{"formula": "InGaZnO4 (amorphous, low density, 5.53 g/cm³)", "case": "O atom (bonded to 1 In, 1 Ga and 2 Zn at 1.83 to 2.19 Å), pristine, quenched model 8", "xc": "HSE06 on r2SCAN geometries", "remark": "such values missed their lab check; a learned potential made the glass", "quadrupole coupling C_Q of ¹⁷O [MHz]": -2.49}